Computed values

Within transition-state theory with Eckart tunneling on ωB97M-V//ωB97X-D3(BJ), the gas-phase reaction TiCl₄ + CH₃SH → Ti(CH₃S)Cl₃ + HCl (remark: this method missed its lab check on rates) is found to have a log10 of the reaction probability per collision (100 °C, high-pressure limit) of -15.6, a log10 of the reaction probability per collision (200 °C, high-pressure limit) of -13.3, a log10 of the reaction probability per collision (300 °C, high-pressure limit) of -11.7 and a log10 of the reaction probability per collision (400 °C, high-pressure limit) of -10.6.
Within transition-state theory with Eckart tunneling on ωB97M-V//ωB97X-D3(BJ), the gas-phase protolysis Mo((CH3)3CN)2Cl2 + HCOOH → Mo((CH3)3CN)2(HCOO)Cl + HCl (remark: this method missed its lab check on rates; a lower saddle may exist) is found to have a log10 of the reaction probability per collision (100 °C, high-pressure limit) of -9.3, a log10 of the reaction probability per collision (200 °C, high-pressure limit) of -8.6, a log10 of the reaction probability per collision (300 °C, high-pressure limit) of -8.1 and a log10 of the reaction probability per collision (400 °C, high-pressure limit) of -7.7.